r2SCAN gives amorphous indium gallium zinc oxide with In:Ga:Zn = 4:2:3 (remark: a learned potential made the glass; this method's gaps are too narrow, to judge by measurements; larger cells give narrower gaps) a calculated gap measured between the tail states of 1.12 eV.
HISS gives amorphous In-Ga-Zn oxide (In:Ga:Zn = 4:1:1) (remark: a learned potential made the glass; larger cells give narrower gaps) a calculated gap measured between the tail states of 3.11 eV.
DD-PBE0 on r2SCAN+rVV10 cells gives amorphous TiSi2O6 (remark: a learned potential made the glass) a calculated gap including Urbach-type tail states of 7.10 eV.
DD-PBE0 on r2SCAN+rVV10 cells gives amorphous Si3N4 (remark: a learned potential made the glass) a calculated gap including Urbach-type tail states of 4.98 eV.
TASK predicts that amorphous In-Nb oxide (In:Nb = 5:1) (remark: a learned potential made the glass; not checked against measurements; this method's gaps are too narrow, to judge by measurements on In-Ga-Zn oxides; larger cells give narrower gaps) has a calculated gap measured between the tail states of 2.64 eV.
DD-PBE0 gives amorphous Ga2O3 (remark: a learned potential made the glass; larger cells give narrower gaps) a calculated gap measured between the tail states of 4.87 eV.
DD-PBE0 gives amorphous indium hafnium zinc oxide with In:Hf:Zn = 3:1:2 (remark: a learned potential made the glass; not checked against measurements; larger cells give narrower gaps) a calculated gap measured between the tail states of 3.22 eV.
DD-PBE0 on r2SCAN+rVV10 cells predicts that amorphous SiO2 with one OH group to six Si (remark: the glass is a bond-switching model) has a calculated gap including Urbach-type tail states of 10.59 eV.
r2SCAN on r2SCAN+rVV10 cells gives organosilicate glass (SiCOH) with one methyl group to each Si (remark: the glass is a bond-switching model) a calculated gap including Urbach-type tail states of 6.06 eV.